Calculated properties

r2SCAN+rVV10 gives GaCa2SbO6 (space group R3, no. 146) a K_0 of 148 GPa.
r2SCAN+rVV10 predicts that Zr12CsSi12Te7Se5I (space group Amm2, no. 38) has a K_0 of 51 GPa.